DFT results

According to transition-state theory on r2SCAN+rVV10, the reaction Ru(tmm)(CO)3 → Ru(tmm)(CO)2* + CO* (Ru(tmm)(CO)3 = tricarbonyl(trimethylenemethane)ruthenium) at a full inhibitor layer of 2,2,6,6-tetramethyl-3,5-heptanedione (enol) (bound by Hthd → C11H19O2* + ½ H2; 1.7 per nm²) on bare TiN(100) (1.78 nm² cell, gas at 10 Pa) (remark: not checked against measurements; from a constrained structure, not a true saddle; the product can fall back, so it assumes a further step that takes 1 s; with estimated vibrations) has a log10 of the net rate per site in s⁻¹ at 150 °C, for this reaction in the absence of competing ones of -12.7, a log10 of the net rate per site in s⁻¹ at 250 °C, for this reaction in the absence of competing ones of -12.9 and a log10 of the net rate per site in s⁻¹ at 350 °C, for this reaction in the absence of competing ones of -13.0.